Calculated properties

At the HSE06 level, the sodium-gold pair (Naᵢ–Au_Si) in Si (charge -1, spin 1/2, about C1 symmetry, nucleus: Na with 9 Si at 2.52 to 2.78 Å and 1 Au at 2.57 Å, part of the defect, 2.77 Å from the atom with the most spin) (remark: the isotropic part lacks core polarization) shows a principal ²³Na hyperfine value (smallest in size) of 0.06 MHz, a principal ²³Na hyperfine value (middle in size) of -4.25 MHz and a principal ²³Na hyperfine value (largest in size) of -4.80 MHz.